a-In-Ga-O (cation ratio In:Ga = 2:1), In atom (bonded to 5 O and 1 H; to 6 O without the defect; 2.09 Å from the defect) at an O vacancy holding one H (charge +1; as H on metal; the missing O was bonded to 2 In and 1 Ga; nearest metals Ga at 1.9 Å, In at 2.3 Å, In at 2.6 Å, In at 3.2 Å and In at 3.4 Å) by LAK on r2SCAN geometries (remark: such values missed their lab check, which had only other elements; a learned potential made the glass) => ¹¹⁵In nuclear quadrupole coupling constant (C_Q) 208 MHz
a-In-Zn-O (cation ratio In:Zn = 2:1), In atom (bonded to 5 O at 2.04 to 2.21 Å), quenched, defect-free, sample ID 3 by LAK on r2SCAN geometries (remark: such values missed their lab check, which had only other elements; a learned potential made the glass) => ¹¹⁵In nuclear quadrupole coupling constant (C_Q) 356 MHz